Task: estimate the PBEsol result for HfNb3Si3Ge in Pm (+1% uniaxial strain along [010], other dimensions held).
Answer: computed bandgap energy 0.00 eV